Calculated properties

the first intermediate in the aqueous cleavage of the Si-O bond of Si(OH)3-OH by H3PO4, no further explicit waters, etchant at 1 mol/L, associative path; at this point: adduct by B3LYP-D4/C-PCM → Si-O distance (bond to the leaving group) 1.659 Å